Computed values

rVV10 predicts that LaSBr (Pmmn) (using the DySBr cell parameters) has a lowest optical phonon at the zone centre (negative if imaginary) of -38.34 cm⁻¹.
TM predicts that TiYC (P4/nmm) has a density of states within about 0.2 eV of the Fermi level of 0.809 states/eV per atom.
HISS gives IrTi2Si2 (Immm) a calculated band gap of 0.00 eV.
SevenNet-0+D3(BJ) (machine-learned potential) predicts that GaInSSe2 (Cc) has a bulk modulus of 33 GPa.
DFT-r2SCAN predicts that wurtzite MgS (P63mc) has a mean lattice thermal conductivity at 300 K of 40.09 W/(m K), a lattice thermal conductivity across the c axis at 300 K of 39.72 W/(m K), a lattice thermal conductivity along the c axis at 300 K of 40.84 W/(m K) and a mean lattice thermal conductivity at 300 K with a single isotope of each element of 42.52 W/(m K).
rVV10 gives AlGa2ScN4 (Pmm2) (remark: doubtful) a hole mass (harmonic mean over directions) of 1.410 m_e.
DFT-PBEsol predicts that Ru4GeSi3 (R3) (under an applied pressure of 2 GPa) has a lowest optical phonon at the zone centre (negative if imaginary) of 151.4 cm⁻¹, a mean lattice thermal conductivity at 300 K of 11.78 W/(m K), a lattice thermal conductivity across the c axis at 300 K of 11.42 W/(m K), a lattice thermal conductivity along the c axis at 300 K of 12.51 W/(m K) and a mean lattice thermal conductivity at 300 K with a single isotope of each element of 12.15 W/(m K).
DFT-PBEsol predicts that Hf2Lu2O5Se2 (I4/mmm) has a hole mass (harmonic mean over directions) of 0.464 m_e, a shear modulus (Hill average) of 54.60 GPa, a Young's modulus (Hill average) of 143.9 GPa, an elastic constant C11 of 232.2 GPa and an elastic constant C12 of 67.44 GPa.